Formula, System, Theory, Result
W(CO)6 on clean α-Al2O3(0001), "non-dissociative adsorption, θ = 0.73 nm⁻²", r2SCAN+rVV10, shortest bond from adsorbate O to surface Al 2.11 Å; largest change in W–C bond distance upon adsorption -0.028 Å; largest change in C–O bond distance upon adsorption 0.010 Å
SiMe3(OMe) adsorbed on bare NiAl(110), "non-dissociative adsorption, θ = 1.08 nm⁻²", rev-vdW-DF2, shortest bond from adsorbate O to surface Al 2.12 Å